crystal, system, functional, remark, result
reaction Cu(P(CH3)3)(Cp)* → Cu(P(CH3)3)* + (Cp)* on Al-terminated θ-CuAl2(001) precovered with 6.6 CH3 per nm², A = 1.83 nm², harmonic transition-state theory on optB88-vdW//rev-vdW-DF2, "the same calculation in rev-vdW-DF2 missed its lab check on clean surfaces' barriers; the surface itself rearranges; the saddle has no imaginary mode on a rigid slab; the layer rearranges into a higher form than its reference, and a lower one may exist; may be too fast, as any rise to the separated fragments isn't counted", log₁₀ of the forward rate constant kf (s⁻¹) at 200 °C 4.1; log₁₀ of the forward rate constant kf (s⁻¹) at 300 °C 5.2; log₁₀ of the forward rate constant kf (s⁻¹) at 400 °C 5.9
H2O* dissociation to OH* + H* on PF3/Ru(0001) with 2.9 PF3 species/nm², A = 1.02 nm², harmonic transition-state theory on RPBE//rev-vdW-DF2, -, "log₁₀ of the forward rate constant kf (s⁻¹) at 200 °C 2.5; log₁₀ of the forward rate constant kf (s⁻¹) at 300 °C 4.2; log₁₀ of the forward rate constant kf (s⁻¹) at 400 °C 5.5; log10 of the reverse rate coefficient in s⁻¹ per surface site at 300 °C, for unit coverages of the reacting species 3.1"
reaction Ni(CH2CHCH2)(Cp)* → Ni(CH2CHCH2)* + (Cp)* on Si-terminated NiSi2(111) precovered with 7.8 Cl per nm², A = 1.15 nm², harmonic transition-state theory on RPBE//rev-vdW-DF2, "the surface itself rearranges; the layer rearranges into a higher form than its reference, and a lower one may exist; DFT didn't follow the whole path; may be too fast, as any rise to the separated fragments isn't counted", "log₁₀ of the forward rate constant kf (s⁻¹) at 200 °C -33.5; log₁₀ of the forward rate constant kf (s⁻¹) at 300 °C -25.6; log₁₀ of the forward rate constant kf (s⁻¹) at 400 °C -20.0; log₁₀ of the reaction probability per gas-surface collision at 300 °C, without blocking by the layer -42.9"
reaction MoH2Cp2* + H* → MoHCp2* + H2* on Si-terminated Mo5Si3(110), -, harmonic transition-state theory on RPBE//rev-vdW-DF2, "a lower path, on which other bonds change too, may exist", "log10 of the forward rate constant in site⁻¹ s⁻¹ at 200 °C and unit coverages -3.3; log10 of the forward rate constant in site⁻¹ s⁻¹ at 300 °C and unit coverages -0.4; log10 of the forward rate constant in site⁻¹ s⁻¹ at 400 °C and unit coverages 1.7; log10 of the reverse rate coefficient in s⁻¹ per surface site at 300 °C, for unit coverages of the reacting species -3.3"
Hf(NH3)Cl4* → HfCl4* + NH3* on Hf/N-terminated HfN(100), -, harmonic transition-state theory on r2SCAN+rVV10//rev-vdW-DF2, the same calculation in rev-vdW-DF2 missed its lab check on barriers; no saddle was found on the path, "log₁₀ of the forward rate constant kf (s⁻¹) at 200 °C 3.1; log₁₀ of the forward rate constant kf (s⁻¹) at 300 °C 5.5; log₁₀ of the forward rate constant kf (s⁻¹) at 400 °C 7.2; log10 of the reverse rate coefficient in s⁻¹ per surface site at 300 °C, for unit coverages of the reacting species 6.3"
surface decomposition of HN(CH3)2* to N(CH3)2* + H* on the Al termination of Ni2Al3(10-11), -, harmonic transition-state theory on RPBE//rev-vdW-DF2, -, "log₁₀ of the forward rate constant kf (s⁻¹) at 200 °C 6.6; log₁₀ of the forward rate constant kf (s⁻¹) at 300 °C 7.8; log₁₀ of the forward rate constant kf (s⁻¹) at 400 °C 8.6; log10 of the reverse rate coefficient in s⁻¹ per surface site at 300 °C, for unit coverages of the reacting species 1.6; log10 of the reaction probability per incident gas molecule at 300 °C -4.1"
reaction Zr(CH3O)* + H* → Zr* + CH3OH* on Al-terminated D023-ZrAl3(110), -, harmonic transition-state theory on optB88-vdW//rev-vdW-DF2, "the same calculation in rev-vdW-DF2 missed its lab check on barriers; the saddle is only one stage's, and another may be higher; DFT didn't follow the whole path", "log10 of the forward rate constant in site⁻¹ s⁻¹ at 200 °C and unit coverages -12.9; log10 of the forward rate constant in site⁻¹ s⁻¹ at 300 °C and unit coverages -8.5; log10 of the forward rate constant in site⁻¹ s⁻¹ at 400 °C and unit coverages -5.5; log10 of the reverse rate coefficient in s⁻¹ per surface site at 300 °C, for unit coverages of the reacting species 9.5"
reaction MoH2(EtCp)2* → MoH2(cyclo[C(CHCH3)CHCHCHCH])(EtCp)* + H* on Mo(110), -, harmonic transition-state theory on RPBE//rev-vdW-DF2, "an adsorbate's ring lies on the surface, and has nearly left its metal; it probably has a faster way to split", "log₁₀ of the forward rate constant kf (s⁻¹) at 200 °C 8.8; log₁₀ of the forward rate constant kf (s⁻¹) at 300 °C 9.5; log₁₀ of the forward rate constant kf (s⁻¹) at 400 °C 10.0; log10 of the reverse rate coefficient in s⁻¹ per surface site at 300 °C, for unit coverages of the reacting species 6.8"